Computed values

1. 3C-silicon carbide (F-43m), phosphorus substitutional on silicon, charge +1, no free-carrier scattering, 1e20 defects/cm³: PBEsol (partly with r2SCAN force constants) + T-matrix and Boltzmann transport (remark: the same calculation in r2SCAN missed its lab check on dopants that give free carriers; the defect's scattering is probably a little low) κ_lat at room temperature with the defect modeled as a pure force-constant perturbation 452 W m-1 K-1